We ran rev-vdW-DF2 on In_{Mo} in Mo1 Te4 Ti1 (P6̄m2, #187) (1 out of 4) and found that its mean density of states in a window of roughly ±0.4 eV centred on EF is 0.702 states/eV per atom.
We ran PBE on Cl_{Se} (site 2 of 3) in Hf2 Se6 Ta1 (P3̄m1, #164) (1 out of 24) and found that its mean density of states in a window of roughly ±0.4 eV centred on EF is 0.247 states/eV per atom.
We ran LDA on S_{Te}⁰ in S3 Ta1 Te1 W1 (P3m1, #156) (supercell size: 24 atoms) (remark: doubtful) and found that its mean density of states in a window of roughly ±0.4 eV centred on EF is 0.377 states/eV per atom.
We ran HSE06 on an α-Mg₃Bi₂(112̄0) slab (P3̄m1, #164) (4.7 Å thick film) and found that its ionization potential is 4.82 eV.
When Ba2Ca2Li3MgZn4 (Pm) is calculated with PBE, the mean nearest-neighbour (NN) distance of magnesium for a coordination number of 12 is 3.262 Å and the mean nearest-neighbour (NN) distance of lithium for a coordination number of 12 is 3.279 Å.
When a Pb2 Se2 Sn1 Te1(100) slab (Immm, #71) (4.3 Å thick film) is calculated with PBEsol, the ionization potential is 4.13 eV.
We ran PBE+D3(BJ) on a sheet of Mg1 O3 Sn2 (Cmc2₁, #36) (1L nanosheet) and found that its energy of cleavage is 0.35 J m-2.
When W_{Ti}⁰ in N3 Ta1 Ti1 W1 (P3m1, #156) (supercell size: 24 atoms) is calculated with r2SCAN, the average displacement of first-nearest-neighbor atoms away from the defect site is -0.015 Å and the maximum atomic displacement in the host lattice is 0.033 Å.
We ran r2SCAN on Br_{Te} in a sheet of Mo1 S1 Te1 (1 out of 12) and found that its calculated widest DOS gap near the Fermi level EF is 1.045 eV and its calculated gap between the highest occupied and lowest unoccupied levels is 0.000 eV.
We ran PET-OMat-S (machine-learned potential) on a Nb2 Ta1(001) slab (Fmmm, #69) (14.0 Å thick film) and found that its surface energy σ is 1.92 J m-2.
We ran PBE on a Hf1 O4 Ti1(100) slab (P2₁, #4) (14.8 Å thick film) and found that its mean nearest-neighbour (NN) spacing is 1.965 Å, its vertical distance between the film's topmost and bottommost nuclei is 14.12 Å and its min. internuclear distance is 1.786 Å.
We ran r²SCAN+rVV10 on a Ge1 Ni2 Y2(100) slab (Immm, #71) (8.2 Å thick film) and found that its E_vac − EF is 3.55 eV.
We ran BLYP on V_{Sr}⁰ in Fe2 Hf1 O6 Sr1 (R3, #146) (supercell size: 40 atoms) and found that its net spin magnetic moment per cell is 2 μB and its largest local magnetic moment (spin contribution) is 3.679 μB.
When the (11-20) surface of MgHgSe2 (R3m) (8.6 Å film) is calculated with HSE06@PBE, the ionization potential is 6.36 eV.
We ran PBEsol on a sheet of Ga8 S3 Se5 and found that its calculated bandgap is 2.19 eV.
When the (100) surface of BaLaGaO4 (I4mm) (7.9 Å film) is calculated with PBE, the surface energy σ is 0.77 J m-2.
When O6 Sn2 Ti1 Zr1 (P4mm, #99) is calculated with PBE, the ΔHf is -2.38 eV atom⁻¹.
We ran LDA on Sn substituting for Pt in 1T-PtSe2 (P-3m1) (under +2.4% of biaxial strain in the (0001) plane, 1 in 9) and found that its mean density of states in a window of roughly ±0.4 eV centred on EF is 0.304 states/eV per atom.
We ran PBE+D3(BJ) on an Au1 Cd1 Mg2(110) slab (Fm3̄m, #225) (9.4 Å thick film) (remark: doubtful: it includes the strain energy of another functional's geometry) and found that its surface energy σ is 1.06 J m-2.
When a F6 Hf1 Li2(112̄0) slab (P3̄1m, #162) (5.0 Å thick film) is calculated with SevenNet-l3i5 (machine-learned potential), the surface energy σ is 0.47 J m-2.
We ran PBE on rutile-type IrO₂ and found that its mean density of states in a window of roughly ±0.2 eV centred on EF is 0.503 states/eV per atom.
We ran PET-OMAD-S (machine-learned potential) on a sheet of S7 Se1 Sn2 Ti2 (Cm, #8) (1L nanosheet) (remark: doubtful: it includes the strain energy of another functional's geometry) and found that its ΔHf is -0.80 eV atom⁻¹.
When Cl substituting for N in WC-type NbN (P-6m2) (1 in 18) is calculated with PBEsol, the a-axis length is 2.956 Å, the unit-cell parameter c is 2.878 Å, the mean dopant–neighbour distance over the 6 closest atoms is 2.335 Å and the ΔV_atom/V_atom is 2.345 %.
We ran PBEsol on MgAl₂O₄ spinel and found that its static k value is 8.2. As measured, it has a static permittivity of 8.4 (spinel, single crystal, 298 K, at 1 MHz).